Formula; Space group; Theory; DOS at E_F [per eV per atom]
TaNbMnFe; F4̄3m; r²SCAN; 0.55
Ti4VN5; C2/m; r²SCAN; 0.35